r2SCAN meta-GGA predicts that manganese rhenium cadmium germanide (MnRe$_{5}$Cd$_{2}$Ge$_{4}$) (Cmmm) (remark: not the ground state) has a formation enthalpy of 0.31 eV per atom.